When AuGaOS [P3m1] is calculated with SevenNet-l3i5 (machine-learned potential), the E_f is -0.36 eV atom⁻¹.
We ran GGA-PBE on SiGeO4 [I-4m2] and found that its E_f is -1.99 eV atom⁻¹.
When an ultrathin sheet of Zn2SeTe is calculated with GGA-PBE (remark: doubtful: it includes the strain energy of another functional's geometry), the E_f is -0.25 eV atom⁻¹.
We ran GGA-PBEsol on half-Heusler PtHfGe and found that its E_f is -0.99 eV atom⁻¹.
When cubic SrSnO3 [Pm-3m] is calculated with r²SCAN, the E_f is -2.48 eV atom⁻¹.
When Bi2Sb2SeTe5 [Cm] is calculated with DFT-LDA, the E_f is -0.10 eV atom⁻¹.
When Ni3ISn2N [R3m] is calculated with DFT-LDA (remark: doubtful: it includes the strain energy of another functional's geometry), the E_f is -0.07 eV atom⁻¹.
We ran r²SCAN on Bi2MnCr [Pnnm] (remark: doubtful: it includes the strain energy of another functional's geometry) and found that its E_f is 0.10 eV atom⁻¹.
When BiSbTe3 [R3m] is calculated with PET-OMAD-S+D3(BJ) (machine-learned potential), the E_f is -0.17 eV atom⁻¹.
We ran rSCAN on Al3Ga3InSb7 [Cm] (remark: doubtful: it includes the strain energy of another functional's geometry) and found that its E_f is -0.25 eV atom⁻¹.
When Mn3Co4Fe7 [P4/mmm] is calculated with GGA-PBE, the E_f is 0.01 eV atom⁻¹.
We ran GGA-PBE on Mo5TaN6 [P3m1] and found that its E_f is -0.26 eV atom⁻¹.
We ran SevenNet-l3i5+D3(BJ) (machine-learned potential) on TiZr2Pb3O9 [Amm2] and found that its E_f is -2.43 eV atom⁻¹.
We ran GGA-PBEsol on Ta3SbO10 [Pm] (remark: doubtful: it includes the strain energy of another functional's geometry) and found that its E_f is -2.45 eV atom⁻¹.
We ran rVV10 on PtCu2Au [F-43m] and found that its E_f is 0.02 eV atom⁻¹.
When Sn2AuIrZr2 [R3m] is calculated with GGA-PBEsol, the E_f is -0.78 eV atom⁻¹.